With r²SCAN, we obtain for Sn2Pb5Si [R3m, no. 160] (remark: doubtful: the cell and its end members may not have kept one structure) an energy of mixing from SnSi3 and SnPb3 in the R3m structure of 86.59 meV/atom.